First-principles data

HISS+SOC predicts that the (100) surface plane of tetragonal CaBiO₂I (I4mm) (8.0 Å thick film) has a calculated direct gap E_g,dir of 2.968 eV.
r2SCAN gives Vac_La× in rhombohedral La₂PoH₄ (R3̄m) (49-atom supercell) an avg. 1NN radial relaxation around the defect (+ outward, − inward) of 0.329 angstrom and a greatest distance moved by any host atom of 0.641 angstrom.
PBEsol gives the (101̄0) surface plane of trigonal NiAgBi₂ (P3̄m1) (11.1 Å thick film) an electron work function of 4.13 eV.
HSE06 predicts that monoclinic ordered Ba₂IrAl₀.₅Ga₀.₅ (Pm) has a calculated bandgap energy of 0.00 eV.
HSE06 gives the (100) surface plane of tetragonal ZrTi₂In₅ (I4/mmm) (8.5 Å thick film) (remark: doubtful: it includes the strain energy of another functional's geometry) a γ_surf of 1.31 J/m2.
HSE06 predicts that the (001) surface plane of tetragonal Pd₄P (I4₁/a) (8.3 Å thick film) has a calculated bandgap energy of 0.00 eV.
r2SCAN predicts that orthorhombic Y₄Au₃Al (Pmm2) has a near-Fermi-level density of states (DOS, window half-width ≈ 0.4 eV) of 0.776 states/eV per atom.
PET-OMAD-S (machine-learned potential) gives the (100) surface of Hf2ZrNbN4 (I-4m2) (4.5 Å film) a γ_surf of 1.31 J/m2.
HSE06 gives Co_Ni× (10-fold site) in monoclinic YCo₄Ni₈ (C2/m) (26-atom simulation cell, with respect to the elemental phases) (remark: doubtful: it includes the strain energy of another functional's geometry) a defect formation energy of 0.24 eV.
PET-OMat-S (machine-learned potential) gives the (110) surface plane of tetragonal Ag₄Cu (P4/nmm) (8.1 Å thick film) a γ_surf of 0.86 J/m2.
rVV10 predicts that a 2D slab of monoclinic ZrPt₄S₅Se₅ (Cm) (2-layer) has a directionally averaged hole effective mass (harmonic mean) of 0.696 m₀.
PBEsol gives the (010) surface of Sr2Au2Sb (Immm) (9.9 Å film) (remark: doubtful) a near-Fermi-level density of states (DOS, window half-width ≈ 0.2 eV) of 0.449 states/eV per atom.